KCaSbI6 (P312), (11-20) surface plane, 7.8-Å-thick slab
functional: HSE06
computed band gap E_g: 3.20 eV